rutile tin dioxide, Sn-site Mo, charge +1, spin 1/2, about D2h symmetry, nucleus: Sn with 6 O at 2.06 to 2.11 Å, 3.73 Å from the atom with the most spin, mean of 4 alike
functional: r2SCAN on HSE06 geometries
local spin population from Voronoi analysis: 0.004 electrons

entrance-channel complex of the gas-phase Ta(CH3O)Br4 + CH3OH → Ta(CH3O)2Br3 + HBr protolysis, total electron spin 0
functional: ωB97X-D3(BJ)
d(H–Br) for the bond formed by the reaction: 2.55 Å
Mayer bond order of the H–Br bond formed in the reaction: 0.03

V_O defect in amorphous In-Sn-Zn oxide, In/Sn/Zn = 1/1/1, mean over sites, Fermi level at the conduction band minimum, against ½O2
functional: DFT (r2SCAN)
remark: a learned potential made the glass; not checked against measurements; some of its traps are shallow in r2SCAN, and may ionise in a larger cell
defect formation energy, q = 0: 3.54 eV

adlayer of NiCp on Al-terminated Ni2Al3(10-11), in-plane cell area 1.21 nm²
functional: rev-vdW-DF2
electron work function at a surface coverage of 0.8 nm⁻²: 3.61 eV
mean net charge per adsorbate from Bader analysis, coverage 0.8 per nm²: -1.78 e
electron work function at a surface coverage of 1.7 nm⁻²: 3.52 eV
mean net charge per adsorbate from Bader analysis, coverage 1.7 per nm²: -1.78 e
electron work function at a surface coverage of 2.5 nm⁻²: 3.55 eV
mean net charge per adsorbate from Bader analysis, coverage 2.5 per nm²: -1.77 e

a-Ga-Zn-O (cation ratio Ga:Zn = 1:2), O atom (bonded to 1 Ga and 3 Zn; 3.51 Å from the defect) at interstitial H (charge +1; as a hydroxyl; nearest metals Ga at 2.4 Å, Zn at 2.4 Å, Zn at 2.5 Å, Zn at 2.9 Å and Zn at 3.0 Å)
functional: DFT (r2SCAN)
remark: such values missed their lab check; a learned potential made the glass; includes a lasting rearrangement of the glass
¹⁷O quadrupolar coupling constant C_Q: 2.28 MHz
η (EFG): 0.56

alpha-quartz silica, Cu–Al defect pair (Cu_i–Al_Si), most stable geometry for each charge state
functional: DD-r2SCAN
remark: the supercell may bias an open shell's anisotropy; not checked against measurements
algebraically smallest eigenvalue of P_ij, the elastic dipole tensor, in the +1 charge state with E_F at the valence-band edge (positive if the crystal expands): -0.9 eV
middle eigenvalue of the elastic dipole tensor, charge state +1, E_F at the valence band maximum (positive for lattice expansion): 2.3 eV
largest principal value of the elastic dipole tensor in charge state +1 with the Fermi level at the VBM (positive for lattice expansion): 7.5 eV

cleavage of the Zr–O bond by aqueous HF2⁻ in the ZrF3-OZr(OH)3 cluster model of ZrO2, 3 additional explicit H₂O, etchant at 1 mol L⁻¹, path starting with binding of the new group at the metal center
functional: ωB97M-V/C-PCM//B3LYP-D4
remark: this method missed its lab check; includes the metal's uptake of water; the metal may hold too few waters; forms with a further bridge, which can be much lower, were left out
ΔG of the reactant complex vs. separated reactants (25 °C): -132.3 kJ/mol
free energy of the second transition state with respect to the isolated reactants, Zr–F bond making and Zr–O bond breaking, 25 °C: -161.3 kJ/mol

near-interface Si dangling-bond defect (two Ge neighbors, one O neighbor) in HfO2/SiO2/strained Si0.75Ge0.25(001) (lattice-matched in plane to Si), 0.4 Å into the Si0.75Ge0.25 from interface 4, the lower (001) face of Si0.75Ge0.25 against SiO2, total charge 0, reaction: Si• + HF → Si-F + H
functional: RPBE
remark: one path at one site in one model; the released atom ends up bonded, not free; an end point may not be fully relaxed; the path dips below its start; not checked against measurements
relative energy of the initial state (zero: separated neutral dangling bond and HF gas molecule): -0.29 eV